At the vdW-DF-cx level, the (010) monoclinic BiNSr2Zn surface (space group P21/m) (6.3 Å film) (remark: doubtful) shows an ionization potential of 3.11 eV. According to hybrid DFT (HSE06), the (110) face of monoclinic BaHfWN4 (barium hafnium tungsten nitride) (space group P21/m) (7.9 Å film) has an ionization potential of 4.34 eV. At the SCAN level, a two-dimensional crystal of S2Se6Sn3Ti shows an ionization potential of 6.24 eV. According to HSE06@PBE, the (11-20) surface of CuPt-ordered In2PAs (space group R3m) (6.3 Å film) has an ionization potential of 5.40 eV.